SrBaO4 in Cmmm, no. 65, +0.5% biaxial strain in the (100) plane; r2SCAN+D4 (remark: without LO-TO splitting); top zone-centre optical mode: 926 cm-1
AlGa2BSb4 in P-42m, no. 111; PET-OMAD-S (machine-learned potential) (remark: without LO-TO splitting); top zone-centre optical mode: 469 cm-1